C$_5$H$_9$ON [P2$_1$/c] by r2SCAN+rVV10 => calculated energy gap 5.0 eV
Ag$_2$Ga$_2$SeS$_3$ [C2] by G0W0 with spin-orbit coupling => calculated energy gap 2.1 eV